Simulation summary

Calculations on the reaction O-InMe2* + MeNH2 → O-InMe(NHMe)* + CH4 (co-reactant's ligand exchange; following O-H* + InMe3 → O-InMe2* + CH4; the grafted In is bonded to one O and one OH of the surface) on α-cristobalite SiO2(101) with 4.9 single silanols per nm² (1.63 nm² cell) with RPBE//r2SCAN+rVV10 (remark: not checked against measurements; includes a rearrangement of the surface) yield a binding energy of the reactant to the surface (negative if bound) of -0.61 eV.